DFT results

DFT-r2SCAN gives Bi3CmRu4O14 [R-3m] a mean Bader effective charge QB of Bi of 1.99 e, a Bader partial charge averaged over Cm sites of 2.16 e, a mean Bader effective charge QB of Ru of 1.86 e and a mean Bader effective charge QB of O of -1.11 e.